Simulation summary

When H_i in a-InGaZnO₄ (168-atom model no. 2, EF = E_CBM, chemical potential from ½H₂) is calculated with HISS (remark: a learned potential made the glass; not checked against measurements), the ΔEf of the most stable configuration among the sites, q = +1 is -0.54 eV, the E_form at the most stable site (q = -1, hydride only for q = -1) is 0.34 eV and the formation energy of the charge -1 defect at its most stable site as an OH group with two electrons trapped alongside is 0.33 eV.